compound & symmetry & method & remark & result \\
\hline
Np$_3$CmO$_8$ & R-3m & r²SCAN & - & calculated least direct gap 0.31 eV \\
C32H32N6O2 & P-1 & r2SCAN+rVV10 & - & calculated least direct gap 2.70 eV \\
MgMnBr4 & P2/m & r2SCAN+U+rVV10 & - & calculated least direct gap 3.82 eV \\
F6 Nb1 Ra1 & C2/m & r²SCAN & - & calculated least direct gap 0.78 eV; calculated band gap with spin-orbit coupling 0.75 eV \\
CuAsO4 & C2/m & HSE06 & - & calculated least direct gap 2.57 eV; calculated band gap with spin-orbit coupling 2.15 eV \\
Ag1 Br6 P1 Rb2 & Fm-3m & HSE06 & - & calculated least direct gap 2.29 eV; calculated band gap with spin-orbit coupling 0.95 eV \\
O7 Sn2 Ti2 Zn1 & C2/c & HSE06 & - & calculated least direct gap 3.97 eV; calculated band gap with spin-orbit coupling 3.84 eV; calculated least direct gap with spin-orbit coupling 3.97 eV \\
K3MnO3 & P21/c & HSE06 & - & calculated least direct gap 3.18 eV \\
I4 In2 Sr1 & C2/m & r2SCAN+rVV10 & - & calculated least direct gap 2.66 eV; calculated band gap with spin-orbit coupling 2.39 eV \\
Ho2 Rb3 Se6 Y1 & C2/m & HSE06 & 4f levels left out & calculated least direct gap 3.27 eV \\
YBiO4 & P21/c & HSE06 & - & calculated least direct gap 2.33 eV; calculated band gap with spin-orbit coupling 2.30 eV; calculated least direct gap with spin-orbit coupling 2.36 eV \\
SrNi2(PO4)2 & P-1 & HSE06 & - & calculated least direct gap 4.95 eV \\